First-principles data

| compound | symmetry | theory | theoretical lowest direct G₀W₀ quasiparticle gap including SOC [eV] | theoretical difference between the direct and fundamental band gaps (G0W0+SOC) [eV] |
|---|---|---|---|---|
| BaPbF₄ | P4/mmm | G0W0@r²SCAN (with r²SCAN's spin-orbit coupling added) | 7.52 | 1.05 |